| crystal | space group | functional | volume [Å3/atom] |
|---|---|---|---|
| Rb4AuTlSn3 | Cc | GGA-PBE | 41.2 |
| K2LiFeCl6 (potassium lithium iron chloride) | Fm-3m | r2SCAN+U | 23.9 |
| KBa2GdTe4 (potassium barium gadolinium telluride) | I-4m2 | r2SCAN+rVV10 | 39.0 |
| Rb2C2O5 | P21 | r²SCAN | 15.8 |